Calculations on monoclinic SnGeSeS3 (Pm, No. 6) with optB88-vdW yield a calculated energy band gap of 0.37 eV.

Experimentally, AlN (F-43m) has a band gap of 5.4 eV (zincblende, 298 K). With HSE06@PBE, we obtain for zinc-blende aluminium nitride a calculated energy band gap of 4.62 eV.